phonons alone in r²SCAN, at 300 K predicts that Sc3Se2S2 in C2/m has an electron λ_mfp (300 K, r2SCAN, any SOC correction applied) of 8.8 nm and a phonon contribution to the electrical resistivity at room temperature at the r2SCAN level, with any spin-orbit coupling (SOC) correction included of 32.81 μΩ cm.